Simulation summary

compound & symmetry & case & method & calculated E$_{g}$^dir [eV] & measured \\
\hline
Rb2AgNbS4 & - & (010) film, about 14 Å thick & HISS+SOC & 2.926 & - \\
Mg2 S5 Zn3 (100) & I-4m2 & 7.7 Å film & HSE & 3.838 & - \\
B2 F2 O3 Sn1 & P31m & - & HSE & 5.974 & - \\
Li2ZnSiS4 & I-4 & (100) surface, 5.5 Å film & HSE & 4.015 & - \\
Au1 Ba1 Sb1 Se3 (010) & P2$_{1}$/m & 4.1 Å film & rev-vdW-DF2 & 0.425 & - \\
O6 Pb1 Ra1 Te1 (11-20) & P312 & 11.0 Å film & HSE & 3.193 & - \\
O4 Sr1 W1 (010) & P2/c & 11.6 Å film & HSE & 5.416 & - \\
S6 Sn5 (010) & C2/m & 16.9 Å film & BEEF-vdW & 0.435 & - \\
cotunnite PbCl2 & Pnma & (100) surface, 7.7 Å film & r²SCAN & 4.007 & bulk PbCl2 (orthorhombic, Pnma): band gap = 4.86 eV (5 K, from n=1 and n=2 excitons, assumed hydrogenic, exciton series) \\
NaN3 & R-3m & - & rMS-RPBEl & 5.046 & - \\
Ba1 N3 W1 (010) & C2/m & 7.7 Å film & GGA-PBEsol & 0.977 & - \\
Al1 Mg2 Na1 S4 (100) & I-42m & 9.0 Å film & HISS & 3.503 & - \\
Si2Te2I & P-1 & sheet, 4 layers & r2SCAN+D3(BJ) & 1.934 & - \\
Cl6 Cs2 In1 K1 (110) & Fm-3m & 15.4 Å film & r²SCAN & 4.036 & - \\
In1 Si1 Te3 & P-31m & two-dimensional (2D) nanosheet, 2 layers & r2SCAN+D3(BJ) & 0.956 & - \\
Ba1 Bi2 Mg1 (100) & P4/nmm & 4.7 Å film & HSE & 0.708 & - \\
Cd1 Se3 Te2 Zn4 & Imm2 & - & HSE & 1.826 & - \\
Ba1 Bi1 H1 Mg1 (100) & P4/nmm & 7.1 Å film & HISS & 1.428 & - \\
Cs2TeI4 & I4/mmm & (101) surface, 12.9 Å film & HISS & 2.955 & - \\
Ag1 Ga1 O1 S1 (001) & P2$_{1}$/c & 8.7 Å film & DFT-LDA & 1.701 & - \\
Cd2 Hg1 Te3 (100) & Pmn2$_{1}$ & 4.6 Å film & HSE & 2.433 & - \\
Cs2ZnSnTe4 & I-42m & (100) surface, 4.5 Å film & HSE12s+SOC & 2.205 & - \\
trigonal Na$_{3}$InCl$_{6}$ & - & - & r²SCAN & 4.587 & - \\
CuPt-ordered Ga$_{2}$PAs (11-20) & R3m & 5.9 Å film & GGA-PBEsol & 0.505 & GaP0.5As0.5 (alloy, F-43m): smallest direct gap = 2.04 eV (polycrystal, 1e+17 carriers per cm³, 300 K, electroreflectance) \\
Cd2 Rb2 S1 Se2 (110) & C2/m & 12.2 Å film & HSE & 2.525 & - \\
Al1 As2 In2 N1 (100) & I-4m2 & 5.9 Å film & r2SCAN+D3(BJ) & 0.177 & - \\
In2 N5 Sc2 Y1 & I4/mmm & - & HSE & 1.718 & - \\
Cd1 Hg2 S3 & Cmc2$_{1}$ & - & HSE & 1.001 & - \\
Au1 C2 Li1 & P-6m2 & - & HSE & 2.631 & - \\
K2 Li2 S4 Th1 & C2/m & - & GGA-PBEsol & 2.578 & - \\
ScAlO3 & - & (010) film, about 8 Å thick (on the ordered crystal's own axes), with Y for the outermost Sc & DFT-LDA & 3.779 & - \\
Sb2 Te5 & C2/m & two-dimensional (2D) nanosheet, 1 layer & HSE06+D3(BJ) & 1.531 & - \\